{"compound": "reaction N2H4* → 2 NH2* on Ru(0001) precovered with 0.6 cymene per nm²", "system": "1.59 nm² cell, cymene: p-cymene", "method": "optB88-vdW//rev-vdW-DF2", "remark": "not checked against measurements", "reaction energy for separately adsorbed reactants and products [eV]": -1.82}
{"compound": "cyclo[CH2CH2CH2CHCH]* → cyclo[CH2CH2CHCHCH]* + H* on Mo(110)", "method": "r²SCAN+rVV10//rev-vdW-DF2", "remark": "not checked against measurements", "reaction energy for separately adsorbed reactants and products [eV]": -0.32}